First-principles data

TaMn4Ru (F-43m), +2% biaxial strain in the (111) plane
functional: HISS
atomic volume: 12 Å³/atom